Calculated properties

| compound | space group | system | functional | remark | result |
|---|---|---|---|---|---|
| monoclinic ZrO₂ | - | Cl atom occupying an O lattice site adjacent to a Ca atom occupying a Zr lattice site, charge 0, spin 1/2, on the O site with 3 Zr at a mean 2.09 Å, about C1 symmetry, nucleus: O with 3 Zr at 2.06 to 2.18 Å, 2.44 Å from the atom with the most spin | DD-PBE0 on HSE06 geometries | this charge is never the stable one; the sign means little, as η is near 1 | electric quadrupole interaction constant eQV_zz/h of O-17 -1.49 MHz |
| hafnium zirconium oxide (HfZrO₄) | Pc, #7 | Y atom occupying a Hf lattice site adjacent to an Al atom occupying a Zr lattice site, polar orthorhombic phase, Hf and Zr in alternate (001) planes, charge -1, spin 1/2, about C1 symmetry, nucleus: O with 2 Zr at 2.02 to 2.26 Å and 1 Hf at 2.14 Å, 2.59 Å from the atom with the most spin | r²SCAN on HSE06 geometries | this charge is never the stable one | electric quadrupole interaction constant eQV_zz/h of O-17 1.64 MHz; site spin magnetisation (Voronoi-cell integration) 0.090 electrons |